At the rVV10 level, Au3Ag6In2 in C2/m shows a density of electronic states g(E) within roughly 0.4 eV on either side of the Fermi level of 0.280 states/eV per atom.
According to hybrid DFT (HSE06), Ga2Al5P7 in No. 160 has a computed minimum vertical band gap of 2.917 eV.
At the DD-RSH-CAM level, TiPtPb in No. 216 shows a computed minimum vertical band gap of 1.825 eV.
At the MACE-MPA-0 (machine-learned potential) level, NbCrW4CN5 in No. 6 shows a bulk modulus B0 of 356 GPa.